- amorphous InGaZnO4, O atom (bonded to 2 In and 2 Zn at 1.95 to 2.21 Å), defect-free, quenched sample 3: LAK on r²SCAN geometries (remark: such values missed their lab check; a learned potential made the glass) quadrupole coupling C_Q of ¹⁷O -3.22 MHz